Computed values

We ran ωB97X-D3(BJ) on gaseous IrH(CH3O)(MeCp) and found that its total dipole moment is 3.17 D.
When the reaction AlCl* + F* + HCl(g) → AlCl2* + HF(g) at a top Al atom (originally bonded to 4 F and 2 O) on non-crystalline AlOF (reconstructed surface, 1.39 nm² cell) is calculated with RPBE//r²SCAN+rVV10 (remark: not checked against measurements; a state may be metastable; one site of one small amorphous model), the reaction energy of ligand uptake is 0.59 eV.
When an O atom (neighbours Zn at 1.92 Å (which has 4 O), Zn at 2.00 Å (4 O), Zn at 2.01 Å (4 O), Zn at 2.05 Å (4 O); 2.42 Å from the defect) at an O vacancy (charge +2; the missing O was bonded to 1 Ga and 3 Zn; nearest metals Zn at 2.2 Å, Zn at 2.4 Å, Ga at 2.4 Å, Zn at 2.6 Å and Ga at 3.1 Å) in amorphous In-Ga-Zn oxide (In:Ga:Zn = 1:1:4) is calculated with LAK ΔSCF on r²SCAN geometries (remark: not checked against measurements; a learned potential made the glass; without the cell's charged background, about 0.2 eV higher per unit of positive charge), the XPS chemical shift ΔEb of the O 1s level relative to its mean in the defect-free film is 0.54 eV.
When Ti on Si's site in beta-Si3N4 (P63/m) (net spin 1 μB at charge -1 and 2 μB at charge -2) is calculated with HISS, the offset ΔQ of the potential energy curve minima for charge states -1 and -2 is 1.55 amu^½ Å and the ΔR_max between charge states -1 and -2 is 0.16 angstrom.
When an O atom (bonded to 2 Ga and 1 Zn at 1.85 to 1.96 Å) in non-crystalline In–Ga–Zn oxide with [In]:[Ga]:[Zn] = 1:2:1 (pristine, quenched model 3) is calculated with r²SCAN with semicore states (remark: such values missed their lab check; a learned potential made the glass), the electric quadrupole coupling constant C_Q of the O-17 nucleus is 6.15 MHz.
We ran harmonic transition-state theory on r²SCAN+rVV10//rev-vdW-DF2 on *MoO2F → *MoO2 + *F on Mo(110) predosed with silicon to 16.9 atoms nm⁻² (lateral cell area: 1.12 nm²) (remark: the same calculation in rev-vdW-DF2 missed its lab check on clean surfaces' barriers; the barrier may be too high, as the path starts above the reactants' lowest state) and found that its common logarithm of the rate constant of the back reaction in s⁻¹ per site, at 300 °C and unit coverages is -0.4.
When a Ga atom (with a share of the trapped electrons; neighbours O at 1.85 and 1.86 Å; nearest metal In at 2.90 Å; 2.86 Å from the defect) at an O vacancy holding one H (charge -1; as H on metal; the missing O was bonded to 3 In; nearest metals In at 2.1 Å, In at 2.2 Å, In at 2.4 Å, Ga at 2.9 Å and In at 3.5 Å) in non-crystalline In–Ga–Zn oxide with [In]:[Ga]:[Zn] = 10:1:1 is calculated with LAK ΔSCF on r²SCAN geometries (remark: not checked against measurements; a learned potential made the glass; it may ionize in a larger cell; metals trap two of the electrons, and in HSE06 such forms are almost never as stable as charge +1; includes a lasting rearrangement of the glass; without the cell's charged background, about 0.2 eV higher per unit of positive charge), the XPS chemical shift ΔEb of the Ga 2p level relative to its mean in the defect-free film is -0.44 eV.
When the gas-phase dissociative electron attachment e⁻ + Ti(NMe2)2(OH)2 → Ti(NMe2)2(OH)⁻ + OH is calculated with B2GP-PLYP-D3(BJ)//ωB97X-D3(BJ) (remark: not checked against measurements; a ground state's spin is unsure), the thermodynamic threshold (T = 0 K) is 5.10 eV.
We ran r²SCAN+rVV10 on one Xe atom in amorphous SiCN:H with a hydrogen content of 21 at.% (simulation cell Si46N32C26H28) (TS at the diffusion bottleneck of one supercell, ring containing 11 Si, 5 C and 6 N, centred 1.83 Å from the nearest atom of the undistorted network, closest approach Xe···H 2.49 Å) (remark: the glass is a bond-switching model) and found that its highest harmonic frequency of the guest (host atoms fixed) is 140 1/cm and its 2nd highest guest harmonic frequency in the frozen-host approximation is 70 1/cm.
When an isolated TiO2(110) slab of 8 cation layers cleaved from bulk anatase (I41/amd) (clean surface) is calculated with PBEsol on r²SCAN+rVV10 geometries (remark: not checked against measurements), the surface energy γ (mean of both faces) is 1.18 J/m² and the abs(E_vac(top face) − E_vac(bottom face)) is 0.00 eV.
We ran optB88-vdW//PBE0-D3(BJ) on the gas-phase reaction CH3C(CH3)C(CH3)CH3 → dmbd + H2 (dmbd: 2,3-dimethylbutadiene) (remark: the same calculation in ωB97M-V missed its lab check on main-group barriers) and found that its one-step enthalpy of activation, 298 K is 220.6 kJ mol⁻¹.
We ran r²SCAN on r²SCAN+rVV10 geometries on one He atom in Si40C44H60 model of a-SiC:H at 42 at% H (bottleneck of one cell, d(center–nearest atom) = 1.83 Å in the unperturbed host, guest–host d_min = 1.92 Å for He···H) (remark: not checked against measurements; the glass is a bond-switching model) and found that its Ea for permeation (highest transition state on the easiest route through the glass vs. the free gas) is 0.37 eV and its activation energy for diffusion, from the most stable site to the top of the easiest path through the glass is 0.33 eV.
When the reaction CH* → C* + H* on Si-terminated TaSi2(10-12) is calculated with harmonic transition-state theory on rev-vdW-DF2 (remark: this method missed its lab check on barriers; the surface itself rearranges), the log₁₀ of the forward rate constant kf (s⁻¹) at 200 °C is -0.9, the log₁₀ of the forward rate constant kf (s⁻¹) at 300 °C is 1.6, the log₁₀ of the forward rate constant kf (s⁻¹) at 400 °C is 3.4 and the common logarithm of the rate constant of the back reaction in s⁻¹ per site, at 300 °C and unit coverages is 7.7.
We ran B2GP-PLYP-D3(BJ)//ωB97X-D3(BJ) on the gas-phase dissociative ionization e⁻ + Hf(NMe2)3(OEt) → Hf(NMe2)2(OEt) + NMe2⁺ + 2 e⁻ (remark: not checked against measurements; a ground state's spin is unsure; the ion is taken intact, though it has a lower isomer) and found that its thermodynamic threshold (T = 0 K) is 12.96 eV.
We ran HISS on interstitial O in amorphous Ga2O3 (at a site where it rests at charge 0 as a peroxide ion, with O bonded to Ga at 1.93 Å, Ga at 1.96 Å, and O bonded to Ga at 2.03 Å, Ga at 2.12 Å, Fermi level at the conduction band minimum, against ½O2) (remark: a learned potential made the glass; not checked against measurements, and a related check on crystals missed; a single hole may be bound too weakly; one site in one model; a lower form of another sort isn't counted) and found that its E_f (q = -1) is -0.38 eV.
We ran DFT-r2SCAN on an O atom (bonded to 2 Ga and 1 Zn; 3.11 Å from the defect) at an O vacancy (charge 0; the missing O was bonded to 2 Ga and 1 Zn; nearest metals Ga at 1.5 Å, Ga at 1.8 Å, Ga at 3.2 Å, Zn at 3.3 Å and Zn at 3.4 Å) in amorphous In-Ga-Zn oxide (In:Ga:Zn = 1:1:2) (remark: such values missed their lab check; a learned potential made the glass; includes a lasting rearrangement of the glass) and found that its electric quadrupole coupling constant C_Q of the O-17 nucleus is 4.47 MHz and its η (EFG) is 0.76.